CaHf$_{2}$Pt$_{3}$ intermetallic [P4/mmm] / r2SCAN / crystal density: 13.82 g/cm³ / average nearest-neighbour interatomic distance: 2.847 Å / cell length a: 3.371 Å / c: 10.39 Å / mean bond length between the Hf site and its 8 nearest neighbours: 2.821 Å
sodium copper sulfide NaCu$_{3}$S$_{2}$ [P$\bar{3}$m1] / rVV10 / calculated bandgap: 0.78 eV
3R-MoTe2 [R3m], +3% biaxial strain in the (0001) plane / r²SCAN+rVV10 / total energy per atom referenced to zero strain: 20.26 meV atom⁻¹ / average in-plane stress (σ$_{xx}$ + σ$_{yy}$)/2 (tensile > 0): 4.124 GPa
LaH2Br [R-3m], at 3 GPa / HSE06+D3 / wavenumber of the lowest-lying optical phonon at the Brillouin zone centre (negative if imaginary): 47.33 1/cm
beta-zirconium monosilicide, under biaxial strain of +3% in the (010) plane / HISS (remark: doubtful) / average Fermi velocity: 4.635 10⁵ m/s
MgZn$_{4}$Se$_{3}$Te$_{2}$ [Cm] / PBEsol+D3(BJ) / calculated bandgap: 1.11 eV
lanthanum palladium zinc germanide LaPdZnGe$_{2}$ [I$\bar{4}$m2], under biaxial strain of -1% in the (110) plane / BEEF-vdW / average DOS within approximately ±0.2 eV of the Fermi level: 0.276 states/eV per atom / total energy per atom referenced to zero strain: 1.960 meV atom⁻¹ / average in-plane stress (σ$_{xx}$ + σ$_{yy}$)/2 (tensile > 0): -1.498 GPa
RbClF$_{2}$ [C2/m] / AFQMC / atomisation energy per atom: 2.697 eV atom⁻¹
CoAu$_{2}$CuSn$_{2}$ intermetallic [Immm], -0.75% axial strain in the [100] direction / PBEsol (remark: not the ground state) / longest center-to-vertex distance in the Sn coordination polyhedron: 2.849 Å / mean strain normal to the load axis: 0.273 %
Pd2AgSb [Fm-3m] / r2SCAN / average volume per atom: 17.1 Å3/atom
CaPdAl6 [P4/mmm], -0.8% biaxial strain in the (001) plane / vdW-DF-cx / average DOS within approximately ±0.2 eV of the Fermi level: 0.296 states/eV per atom / total energy per atom referenced to zero strain: 0.686 meV atom⁻¹ / average in-plane stress (σ$_{xx}$ + σ$_{yy}$)/2 (tensile > 0): -0.793 GPa
Na3VH6 [R-3] / r2SCAN / crystal density: 1.784 g/cm³ / average nearest-neighbour interatomic distance: 1.931 Å / cell length a: 5.528 Å / c: 13.29 Å / mean bond length between the V site and its 6 nearest neighbours: 1.780 Å